Calculated properties

LAK on r2SCAN geometries run on amorphous InGaZnO4 of low density (5.53 g/cm³), H on metal at an O vacancy holding one H (charge -1; with two electrons trapped on metals) (remark: such values missed their lab check, which had only other elements; a learned potential made the glass; some sites may ionize in a larger cell; some sites aren't minima in HSE06; some sites include a lasting rearrangement of the glass; most sites are probably less stable than at charge +1) finished: size of the quadrupole coupling C_Q of ²H (mean over the 5 sites where it's bonded to 1 In and 1 Ga) = 0.071 MHz
r2SCAN+rVV10 run on 6-atom Ag cluster on the bare, p(2×2)-reconstructed Si(100) surface with buckled dimers, lowest form found, unreacted with the surface (remark: this method missed its lab check) finished: formation energy per atom relative to the bulk metal = 0.18 eV, average energy per atom needed to remove all atoms of the cluster from the surface to vacuum as free atoms = 2.99 eV, binding energy relative to separate adsorbed clusters of 4 and 2 atoms (positive if bound) = 0.59 eV, binding energy relative to separate adsorbed clusters of 3 and 3 atoms (positive if bound) = 0.57 eV